CHGNet 0.3.0 (machine-learned potential) predicts that a sheet of In3Se2S (+1.5% biaxial strain in its plane) has an E_strain of 1.429 meV atom⁻¹ and a mean normal membrane stress (tension positive) of 0.407 N/m.